DFT results

compound; space group; case; method; remark; Ga 2p core-electron binding energy shift (ΔCEBE) relative to the pristine lattice [eV]; initial-state contribution to the Ga 2p core-level shift relative to the perfect crystal [eV]; final-state relaxation contribution to the Ga 2p BE shift from the perfect-lattice value [eV]
wurtzite gallium(III) nitride; P6₃mc; B–vacancy defect pair (BGa–VN), charge +3, atom: Ga with 3 N at 1.86 to 1.87 Å, 2.3 Å from the defect; r2SCAN ΔSCF; such values missed their lab check, which had only other elements; 1.91; 2.02; -0.11